DFT results

## CF₄/W(110) adsorption system
r2SCAN+rVV10//rev-vdW-DF2 results
remark: the same calculation in rev-vdW-DF2 missed its lab check on binding energies
harmonic Gibbs free energy of adsorption at 10 Pa and 200 °C: 0.83 eV
harmonic Gibbs free energy of adsorption at 10 Pa and 300 °C: 1.04 eV
harmonic Gibbs free energy of adsorption at 10 Pa and 400 °C: 1.23 eV